Calculated properties

When Ga<sub>3</sub>InMg<sub>2</sub>O<sub>8</sub> (space group R-3m) is calculated with MACE-MPA-0 (machine-learned potential), the E<sub>f</sub> is -2.20 eV/atom.
We ran DFT (PBE) on RuCoPdNi (space group Pmmm) (-3% biaxial strain in the (001) plane) and found that its lattice parameter a is 3.431 Å, its length of lattice vector b is 3.661 Å, its lattice constant c is 4.000 Å, its density is 10.74 g/cm3, its mean nearest-neighbour (NN) spacing is 2.509 Å and its minimum first-shell distance around Ni is 2.509 Å.